InTaF6 (indium tantalum fluoride) [R-3m] by r2SCAN meta-GGA -> electric field gradient (EFG) Vzz at indium nuclei 2.15 ×10²¹ V/m², asymmetry parameter of the electric field gradient at In 0.00, absolute value of the nuclear quadrupole coupling constant of indium 40.0 MHz, position of the highest-frequency peak in the indium NQR spectrum 6.67 MHz, electric field gradient (EFG) Vzz at tantalum nuclei -4.45 ×10²¹ V/m², asymmetry parameter of the electric field gradient at Ta 0.00
C13H15NO5 [P-1] by r2SCAN+rVV10 -> E_form -0.2 eV atom⁻¹